{"compound": "clean TiN (100) facet", "system": "Mo(CO)6 adsorbed on a full inhibitor layer of acetic acid (bound by AcOH → C2H3O2* + ½ H2; 5.6 per nm²), 1.78 nm² cell", "method": "r2SCAN+rVV10", "nearest-neighbour distance from the molecule's C to inhibitor H [Å]": 2.77, "height of the precursor's Mo relative to the undisturbed layer's topmost non-H atom [Å]": 2.8, "net Bader charge of the adsorbed molecule [e]": -0.03}
{"compound": "bare W(110)", "system": "W(CO)6 adsorbed on a full inhibitor layer of butanethiol (bound by BuSH → C4H9S* + ½ H2; 6.1 per nm²), less one molecule per cell,, 1.48 nm² cell", "method": "r2SCAN+rVV10", "remark": "the reference layer relaxed to a lower form", "nearest-neighbour distance from the molecule's C to inhibitor H [Å]": 2.69, "height of the precursor's W relative to the undisturbed layer's topmost non-H atom [Å]": 2.1, "net Bader charge of the adsorbed molecule [e]": -0.13}